Calculated properties

Calculations on a (101) film of ZrRh5Al4 (about 9 Å thick (on the ordered crystal's own axes), with Ga for the outermost Al) with HSEsol yield a work function φ of 3.79 eV.
With PBEsol, we obtain for Li_Mg in monoclinic magnesium manganese oxide Mg2MnO3 (#12) (1 in 8) a net μ_spin per cell of 1 μB and a maximum local spin moment of 4.144 μB.
With r2SCAN, we obtain for orthorhombic TlO4Cl(010) (8.6 Å film) an EA of 2.44 eV.
Calculations on V_Sb^{0} in tetragonal yttrium palladium antimonide YPd4Sb2 (#136) (28-atom cell) with PBEsol yield a N(E) within ~0.4 eV of E_F of 0.511 states/eV per atom.
Calculations on tetragonal ordered Ta0.5Nb0.5W0.5Mo0.5(110) (#99) (4.5 Å film) with TM yield a N(E) within ~0.2 eV of E_F of 1.418 states/eV per atom.
Calculations on monoclinic La-Pd-Cu-Sn compound LaPdCuSn2(100) (#11) (9.1 Å film) with r2SCAN yield an average nearest-neighbor distance of 2.726 Å, a film thickness (nucleus to nucleus) of 7.376 Å and a shortest interatomic distance d_min of 2.580 Å.
Calculations on Sc_Ti in tetragonal Ti-Co-Pt compound TiCo2Pt (#131) (1 in 8) with PBEsol yield a N(E) within ~0.4 eV of E_F of 0.984 states/eV per atom, a spin polarization around the Fermi energy of -44.56 %, a net μ_spin per cell of 13.94 μB and a maximum local spin moment of 1.068 μB.
With r2SCAN+SOC, we obtain for Pd_Li^{0} (next to 4 Li and 4 Pd) in cubic lithium palladium antimonide Li2PdSb (#216) (32-atom cell) a N(E) within ~0.4 eV of E_F of 0.321 states/eV per atom.
With PBEsol, we obtain for V_As^{0} (8-fold site) in tetragonal potassium beryllium arsenide KBe4As3 (#123) (32-atom cell) (remark: doubtful: the moment doesn't fit the electron count, so bands are partly filled on this k-mesh) a net μ_spin per cell of 0.777 μB and a maximum local spin moment of 0.031 μB.
Calculations on V_Ba^{0} in trigonal barium disilicide (27-atom cell, Ba-rich) with PBEsol yield a formation energy of 2.82 eV.
With DD-RSH-CAM, we obtain for CuAsO4 (I-4) a theoretical energy separation between the highest filled and lowest empty states of 3.575 eV.
With HSE06, we obtain for monoclinic ordered SnGe0.5Si1.5C (#6) a theoretical energy band gap of 0.00 eV.
Calculations on Pd_Ni in O1-nickel dioxide (1 in 18) with rVV10 yield a ΔE_sub of 1.40 eV.
Calculations on rhombohedral ordered Mg0.4Cd0.2Zn0.4Se(11-20) (#160) (6.2 Å film) with HSE06 yield a theoretical energy band gap of 2.96 eV.
Calculations on orthorhombic Ba-Cu-Au-Zn compound Ba8Cu5AuZn2 (#42) with AM05 (remark: doubtful: it includes the strain energy of another functional's geometry) yield a ΔE_f of 0.01 eV per atom.
Calculations on orthorhombic barium strontium vanadium oxide BaSrVO4 (#63) with r2SCAN yield a volumetric mass density of 5.755 g cm⁻³, an average nearest-neighbor distance of 2.153 Å, a lattice parameter along the a axis of 5.468 Å, a length of lattice vector b of 13.05 Å, a lattice parameter c of 5.497 Å and an average distance d_avg from Sr to the 9 nearest atoms of 2.702 Å.
With PBEsol, we obtain for orthorhombic gallium tantalate(010) (#60) (17.4 Å film) a theoretical minimum direct band gap of 3.065 eV.
With rVV10, we obtain for monoclinic ordered HfPtS1.5Se2.5 (#8) a m_h* (harmonic average over directions) of 0.513 m_0, a Hill shear modulus of 21.64 GPa, a Young's modulus (Voigt–Reuss–Hill average) of 55.23 GPa and a ν_VRH of 0.276.
With HISS, we obtain for the (100) surface of Na2MgSnSe4 (I-4) (10.3 Å film) an ionization energy of 6.82 eV.
With PBEsol+U, we obtain for trigonal SrNiTeO6 (#149) (remark: doubtful) a m_h* (harmonic average over directions) of 3.247 m_0.
With HSE06, we obtain for P_Al in tialite (aluminum titanate) (1 in 12) (remark: doubtful: the cell isn't fully relaxed) a theoretical largest E_g near the Fermi energy of 2.695 eV and a theoretical energy separation between the highest filled and lowest empty states of 2.695 eV.
With r2SCAN, we obtain for cubic Au-Cu compound AuCu(110) (#221) (4.3 Å film) (remark: doubtful) a N(E) within ~0.2 eV of E_F of 0.360 states/eV per atom.
With r2SCAN, we obtain for Sb_S (site 3 of 4) in trigonal titanium tin sulfide TiSn3S8 (#164) (1 in 24) (remark: doubtful: the moment doesn't fit the electron count, so bands are partly filled on this k-mesh) a net μ_spin per cell of 0.750 μB and a maximum local spin moment of 0.155 μB.
Calculations on Al_Si (10-fold site) in orthorhombic molybdenum disilicide (#62) (1 in 16) with LDA yield a ΔE_sub of 0.47 eV.